triclinic Al1 Ca2 Co1 O5 [P1] was studied in r²SCAN+U, where its energy above hull equals 36 meV/atom and its density equals 3.86 g/cm³.
Within r²SCAN+U+rVV10, triclinic Fe(CF₃SO₃)₂·6H₂O [P1̄] is found to have an electrons per atom (filled shells, S 3p) of 1.3, a band centre from the valence band top (filled shells, S 3p) of -7.91 eV, an electrons per atom (filled shells, O 2p) of 4.9, a band centre from the valence band top (filled shells, O 2p) of -5.42 eV, an electrons per atom (filled shells, F 2p) of 4.9 and a band centre from the valence band top (filled shells, F 2p) of -7.28 eV.
Within r²SCAN+U, Li7UO6 [R3] is found to have a site moments (U) of 0.89 μB.
Within r2SCAN, hexagonal B6 Nb2 V1 [P6/mmm] is found to have a mean Bader charge (Nb) of 1.41 e, a mean Bader charge (V) of 1.31 e and a mean Bader charge (B) of -0.69 e.
tetragonal La1 Se2 [I4/mmm] was studied in r²SCAN+rVV10, where its nearest neighbours (Se–Se) equals 2.98 Å and its nearest neighbours (La–Se) equals 3.08 Å.
Within r2SCAN, trigonal Li2 Na1 Sb2 Y1 [P3̄m1] is found to have an electron density of states mass of 1.4 m_e, an effective density of conduction states at 300 K of 4.2e+19 per cm³, a distance to the next conduction band of 1.66 eV, a hole mass of 0.23 m_e, a hole density of states mass of 0.35 m_e and an effective density of valence states at 300 K of 5.1e+18 per cm³.
tetragonal ordered Cs₀.₅Rb₀.₅ClF₄ [I4̄] was studied in r2SCAN, where its theoretical least direct gap equals 3.95 eV.
Within r2SCAN, tetragonal Ni4 Si2 Sr1 [I4/mcm] is found to have a states at the Fermi level per eV per atom of its element (Sr 4d) of 0.30, a states at the Fermi level per eV per atom of its element (Ni 3d) of 0.59 and a states at the Fermi level per eV per atom of its element (Si 3p) of 0.38.
triclinic C₇H₇KO₆S [P1̄] was studied in r²SCAN+rVV10, where its hole mass (along b) equals 1.3 m_e and its hole mass (at 13° from the normal to the ab plane) equals 23 m_e.
orthorhombic Au1 Pd14 Sn1 [Amm2] was studied in r2SCAN, where its nearest neighbours (Pd–Au) equals 2.77 Å, its nearest neighbours (Pd–Pd) equals 2.77 Å and its nearest neighbours (Pd–Sn) equals 2.78 Å.
orthorhombic Cu1 Li3 O2 [Ibam] was studied in r²SCAN shifted to the HSE06 gap, where its refractive index at 589 nm (along a) equals 1.97, its refractive index at 589 nm (along b) equals 1.97 and its refractive index at 589 nm (along c) equals 2.17.
rhombohedral ordered Hg₀.₅Cd₀.₅Te₀.₅S₀.₅ [R3m] was studied in r²SCAN+rVV10, where its bulk modulus equals 50 GPa.
Within r2SCAN, orthorhombic Ni6 Pt5 W1 [Immm] is found to have a magnetisation of 0.22 T and a spin polarisation at Fermi level of -39 %.
Within r2SCAN, cubic Co1 Ga3 Y1 [Pm3̄m] is found to have a nearest neighbours (Co–Ga) of 2.61 Å and a nearest neighbours (Y–Ga) of 2.91 Å.
Within r2SCAN, monoclinic LiCm(CO₃)₂ [C2/c] is found to have an energy above hull of 0.0 meV/atom, a cohesive energy of 6.02 eV/atom, a density of 5.75 g/cm³, a net moment of 7 μB per formula unit and a formation energy with spin-orbit coupling of -2.244 eV/atom.
Within r2SCAN, monoclinic Al4 Ca3 Zn2 [C2/m] is found to have a field gradient Vzz (Zn) of 10.2 ×10²¹ V/m², a field gradient's asymmetry (Zn) of 0.12, a quadrupole coupling size (Zn) of 30.1 MHz and a highest NQR line (Zn) of 8.99 MHz.